Simulation summary

| Crystal | Space group | Method | Remark | Volume [Å^3/atom] |
|---|---|---|---|---|
| SrNi4P2 | Cmmm | r²SCAN | - | 14.9 |
| Mn3Fe4 | R3m | r²SCAN | not the ground state; doubtful | 13.3 |
| CuTeSe | P213 | GGA-PBEsol | - | 20.6 |
| Hf3VSe6Te2 | Pm | rVV10 | - | 26.1 |
| TiNb5Co16Al2 | Fmmm | SevenNet-0 (machine-learned potential) | - | 12.4 |
| Ir4Rh4Zn4Al3In | P-42m | r²SCAN | - | 13.8 |
| MgZn4S4Te | R3m | GGA-PBEsol | - | 21.5 |
| Zr3Rh2PdAl3 | P-62m | r²SCAN | - | 17.3 |
| Si8Ge5CSn2 | Pm | GGA-PBEsol | - | 21.0 |
| Zr4TiC5 | I4/mmm | r2SCAN+SOC | - | 12.6 |
| Mg3Zn2CdS3Se3 | Cm | r²SCAN | - | 23.6 |
| Mg2SnGeO6 | C2/m | rigid-ion Morse (force field) | - | 10.2 |
| Zr5TiC6 | C2/m | r²SCAN | - | 12.6 |
| Y2ScIn2 | P4/mbm | MACE-MPA-0 (machine-learned potential) | - | 27.7 |
| W2O3I2Br2 | P1 | rev-vdW-DF2 | - | 24.7 |
| InGaS2 | P21/m | PET-OMAD-S (machine-learned potential) | - | 26.7 |